A15 IrCr3; rVV10; formation enthalpy 0.0 eV/atom